DFT results

Task: estimate the HSE06 result for a (110) film of Fr3Bi (about 10 Å thick).
Answer: work function 2.38 eV

Task: estimate the LDA result for a sheet of Sn3S5Se in P31m (2 layers).
Answer: hole mass (harmonic mean over directions) 1.544 m_e

Q: What does LDA give for As-site C (site 5 of 5) in In₈PAs₇ in Pmm2, orthorhombic (substituted fraction x = 1/14) (remark: doubtful: it includes the strain energy of another functional's geometry)?
A: The substitution energy is 3.39 eV.

Q: What does r2SCAN give for the (100) surface of Y3PSb2 in I4/mmm (8.4 Å film)?
A: The work function is 3.77 eV.

Q: What does PBEsol give for SrMgPd₄Sn₂(112̄0) surface in R3̄m, rhombohedral (d_slab = 9.0 Å)?
A: The work function is 4.01 eV.

Q: What does mBEEF give for SrPdSn in P6̄2m, hexagonal?
A: The density of states within about 0.4 eV of the Fermi level is 0.441 states/eV per atom.

Q: What does HISS give for the (110) surface of LaCuO3 in Pbcm (7.6 Å film) (remark: doubtful: it includes the strain energy of another functional's geometry)?
A: The surface energy is 1.15 J/m².

Task: estimate the LDA result for CsRbMg₂P₂ in P4mm, tetragonal (remark: doubtful: the result may owe much to the strain of another method's geometry).
Answer: mean electron effective mass 0.16 electron masses

Q: What does r2SCAN+D3(BJ) give for Pt₃Pd₃S₁₁Cl in P1, triclinic (large pair separation)?
A: The interaction energy of the pair (negative for attraction) is 0.033 eV.

Q: What does HSEsol give for the (110) surface of NiAlGe in F-43m (3.9 Å film)?
A: The calculated band gap is 0.00 eV.

Q: What does HSE06 give for Cu3AgCd2Si2Te8 in C2?
A: The calculated band gap is 1.23 eV.

Task: estimate the PBEsol result for the (10-10) surface of Ti3Cu4Ge2 in P-62m (10.6 Å film).
Answer: work function 3.75 eV